Computed values

The reaction [C6H4N3]* + Hf(NMe2)4 → NMe2* + [C6H4N3]Hf(NMe2)3* (Hf(NMe2)4 = tetrakis(dimethylamido)hafnium) at a full inhibitor layer of benzotriazole (bound by benzotriazole + OH* → C6H4N3* + H2O; 4.2 per nm²) on amorphous HfO2 with 6.7 OH per nm² (1.19 nm² cell) was studied in ωB97M-V//r²SCAN+rVV10 (remark: not checked against measurements; a product has no bond to the surface, and might desorb; one patch of a glass that a learned potential made), where its energy of the adsorbed products relative to the separated reactants equals -0.64 eV. Tris(dimethylamino)silane adsorbed on a full inhibitor layer of butanethiol (bound by BuSH → C4H9S* + ½ H2; 6.1 per nm²) on Cu (111), bare (surface cell area 1.48 nm², p = 10 Pa) was studied in transition-state theory on optB88-vdW//r²SCAN+rVV10 (remark: not checked against measurements; with estimated vibrations), where its log10(equilibrium coverage) of the molecularly adsorbed species at 250 °C, as a fraction of sites and with reactions neglected equals -9.0. Within rev-vdW-DF2//r²SCAN+rVV10, the reaction GaMe3 → GaMe2* + Me* (GaMe3 = trimethylgallium) at a full inhibitor layer of aniline (bound by aniline → C6H6N* + ½ H2; 4.5 per nm²), less one molecule per cell, on bare TiN(100) (1.78 nm² cell) (remark: not checked against measurements; from a constrained structure, not a true saddle) is found to have a transition-state energy relative to the separated reactants of -0.10 eV, an E_a from the adsorbed state of 0.57 eV and a change in transition-state energy due to the inhibitor (inhibited − uninhibited, most favorable site on each) of -0.17 eV. The reaction Si(OH)(OtBu)3 → Si(OH)(OtBu)2* + OtBu* (Si(OH)(OtBu)3 = tris(tert-butoxy)(hydroxy)silane) at a full inhibitor layer of butanethiol (bound by BuSH → C4H9S* + ½ H2; 5.7 per nm²) on Ru (0001), bare (surface cell area 1.57 nm², p = 10 Pa) was studied in transition-state theory on r²SCAN+rVV10 (remark: not checked against measurements; a surface atom is drawn up, over an unknown barrier; from a constrained structure, not a true saddle; the final products' energy is unknown; with estimated vibrations), where its log10(r_net / s⁻¹) per site at 150 °C, competing reactions neglected equals -85.0, its log10(r_net / s⁻¹) per site at 250 °C, competing reactions neglected equals -69.6 and its log10(r_net / s⁻¹) per site at 350 °C, competing reactions neglected equals -59.0. Within transition-state theory on rev-vdW-DF2//r²SCAN+rVV10, bis(diethylamino)silane adsorbed on a full inhibitor layer of aniline (bound by aniline → C6H6N* + ½ H2; 2.7 per nm²), less one molecule per cell, on W (110), bare (surface cell area 1.48 nm², p = 10 Pa) (remark: not checked against measurements; with estimated vibrations) is found to have a log10(equilibrium coverage) of the molecularly adsorbed species at 250 °C, as a fraction of sites and with reactions neglected of 0.0. The reaction Ru(PhEt)(Et-chd) → Ru(PhEt)* + Et-chd (with further changes of bonds; Ru(PhEt)(Et-chd) = (1-ethyl-1,4-cyclohexadiene)(ethylbenzene)ruthenium) on α-cristobalite SiO2(101) with 4.9 single silanols per nm² (1.63 nm² cell) was studied in rev-vdW-DF2//r²SCAN+rVV10 (remark: not checked against measurements; other bonds change too), where its energy of the adsorbed products relative to the separated reactants equals 0.58 eV, its reaction energy to the fully separated products, referenced to the separated reactants equals 0.81 eV and its energy of desorption of the volatile product equals 0.23 eV.